First-principles data

formula; case; method; WBI of the Ca–O bond to the ligand's carboxyl group; WBO(Ca–OH); min. Ca–O(aqua) Wiberg bond order (WBO); largest Ca–water Wiberg bond order
aqueous species Ca(C2O4)(OH)(H2O)6⁻; "distorted dodecahedral, singlet, ligand bound by 1 carboxyl O; ligand, in any protonation state: oxalate"; ωB97M-V/SMD//B3LYP-D4 with no outer waters; 0.07; 0.06; 0.04; 0.06